Computed values

When Hf incorporated on the Zr sublattice (14-fold site) in trigonal Zr$_6$FeSb$_2$ (P31m) (1/18 substitution) is calculated with DFT-PBEsol, the density of states within about 0.4 eV of the Fermi level is 0.944 states/eV per atom.